{"formula": "B19 VPt", "sg": "Pmma", "xc": "HSE06", "remark": "doubtful: it includes the strain energy of another functional's geometry", "formation energy from the elements [eV atom⁻¹]": -0.61}
{"formula": "GeSSe", "sg": "P21/c", "xc": "rev-vdW-DF2", "formation energy from the elements [eV atom⁻¹]": -0.30}
{"formula": "rhombohedral S3 Si1 Sn1", "sg": "R3c", "xc": "rev-vdW-DF2", "formation energy from the elements [eV atom⁻¹]": -0.49}
{"formula": "tetragonal Au-Cu-Zn compound AuCu2Zn", "sg": "I4/mmm", "xc": "PBEsol+D3", "remark": "doubtful: it includes the strain energy of another functional's geometry", "formation energy from the elements [eV atom⁻¹]": -0.19}